We ran r2SCAN+U on barium cobalt oxide (Ba<sub>5</sub>Co<sub>5</sub>O<sub>14</sub>) (C2) and found that its CBM effective mass is 9.00 m0.

We ran r2SCAN on sodium palladium phosphide (Na<sub>2</sub>Pd<sub>6</sub>P) (Fm-3m) and found that its enthalpy of formation is -0.4 eV atom⁻¹.

When the Pd-Pt-Ga compound PdPt<sub>3</sub>Ga<sub>4</sub> (R3) is calculated with r2SCAN, the unscreened Drude ħω_p is 3.44 eV, the smallest principal Drude plasma energy ħω_p is 3.24 eV, the energy of the lowest-lying plasmon is 17.77 eV, the opaque-surface solar absorptance α<sub>sol</sub> is 46 %, the fraction of daylight transmitted by a 10-nm-thick film is 18 % and the bandwidth of hyperbolic dispersion is 0.00 eV.

We ran r2SCAN+rVV10 on C12H12BrIO2 (P-1, #2) and found that its avg. Bader vol. (C) is 9.9 Å3, its avg. Bader vol. (H) is 6.4 Å3, its avg. Bader vol. (O) is 15.3 Å3, its avg. Bader vol. (I) is 48.6 Å3 and its avg. Bader vol. (Br) is 37.0 Å3.